Calculated properties

formula	system	method	calculated band gap [eV]	observed
wurtzite AlSb	+3% shear deformation between [11-20] and [0001]	SCAN	1.23	unstrained AlSb (F-43m): band gap = 1.58 eV (indirect)